DFT results

We ran r2SCAN+rVV10 on wurtzite AlN with Sc on 12.5% of the cation sites (stress-free, one quasi-random Al42Sc6N48 cell) and found that its cell volume per cation is 21.60 Å3, its c/a lattice parameter ratio is 1.581 and its mean dimensionless internal parameter, u is 0.3854. We ran optB86b-vdW on a bilayer of α-In2Se3 (fourfold side down) on α-In2Se3 (fourfold side up) in AcBbA CbBaC stacking (sites lettered from the bottom, anions in capitals) (remark: not checked against measurements) and found that its E_VBM − E_vac (top side) is -6.435 eV and its CBM vs. vacuum (top surface) is -5.957 eV. We ran BEEF-vdW on rev-vdW-DF2 geometries on an ordered monolayer of the thiol C11H24S (R-SH → RS* + H*, R = undecyl, H* on a surface anion) on bare anatase TiO2(101) slab (2.58 molecules per nm², 1 per cell) (remark: not checked against measurements; protons moved, so the layer isn't quite the equation's product) and found that its energy of reaction per attached molecule starting from the unfunctionalised substrate and the gas (negative if downhill) is -1.34 eV. When an isolated pair of neutral Al and Tc atoms (lowest electronic state found, head-on collision, by centre-of-mass energy) is calculated with scalar-relativistic r2SCAN (remark: not checked against measurements), the classical turning point at 300 eV is 0.746 Å, the classical turning point at 1000 eV is 0.513 Å and the classical turning point at 3000 eV is 0.342 Å. We ran RPBE//rev-vdW-DF2 on PO on the mixed aluminum/iridium-terminated IrAl (110) surface (remark: the same calculation in rev-vdW-DF2 missed its lab check) and found that its formation energy (gas-phase references: H2O, PH3, H2) is -1.05 eV. When an O atom (bonded to 2 In and 1 Ga at 1.95 to 2.25 Å) in a-InGaO (In:Ga = 2:1) (defect-free, quenched sample 2) is calculated with r2SCAN with semicore states (remark: such values missed their lab check; a learned potential made the glass), the C_Q(¹⁷O) is -5.64 MHz. We ran r2SCAN on r2SCAN+rVV10 geometries on a surface Cu atom (bonded to 9 Cu, and to Si of the adsorbate; level with the adsorbate-free surface's top heavy atom) beside reacted SiCl4 (split into Cl3Si (on Cu) and Cl (on Cu)) on pristine copper (111) substrate (coverage 1.14 per nm²) (remark: other products may be lower) and found that its net Bader charge of the copper atom in the ground state is -0.21 e and its final-state partial charge on Cu from Bader analysis, including the charge of the core hole is 0.33 e. We ran ωB97M-V/SMD//B3LYP-D4 on the transition state in the aqueous cleavage of the Ge-Si bond of GeH(GeH3)(SiH3)-SiH3 (a cluster model of SiGe) by HF (3 further explicit waters, etchant at 1 mol/L, direct path with no adduct; at this point: Ge-F forms, Ge-Si breaks and 3 H transfers) and found that its Wiberg index of the scissile Ge–Si bond to the leaving group is 0.12, its IAO-derived charge of the germanium center is 0.52 e, its IAO atomic charge on the departing Si atom is -0.09 e and its WBI(Ge–F, forming) is 0.52. When the band of the S-C stretch of CH2 bonded to C and S (mixed with the rock of CH3 bonded to C; skeletal bend at Hf bonded to six O and S; one mode per cell) at the reacting site after the step OH* + EtSH → SEt* + H2O on hydroxyl-terminated monoclinic HfO2(-111) with 2.3 terminal and 2.3 bridged OH per nm² (1.3 nm² cell) is calculated with DFT (PBEsol) (remark: not checked against measurements; the product may have lower forms; rough, from few k-points), the IIR per cell (in-plane, x + y) is 2.0 km/mol. When monoclinic (P21/c) ZrO2 with Y on 6.25% of the cation sites and compensating vacancies on 1.56% of the O sites (clamped to the polar phase's (001) plane at 0% biaxial strain, in its own lowest orientation, one quasi-random Zr30Y2O63 cell) is calculated with r2SCAN+rVV10, the mean Y charge state from Bader partitioning, positive for electron loss is 2.24 e, the mean Zr charge state from Bader partitioning, positive for electron loss is 2.68 e and the mean O charge state from Bader partitioning, positive for electron loss is -1.34 e. When the gas-phase reaction Al(CH3O)(CH3)2 → Al(CH3O) + C2H6 is calculated with ωB97M-V//PBE0-D3(BJ) (remark: not checked against measurements), the reaction enthalpy ΔrH at T = 298 K is 101.5 kJ/mol. We ran r2SCAN+rVV10 on one Cu atom on free-standing monolayer 1H-MoTe2 with one Te vacancy in the upper face (where it lands from above) (remark: this method missed its lab check) and found that its height above the mid-plane of the sheet is 1.56 Å.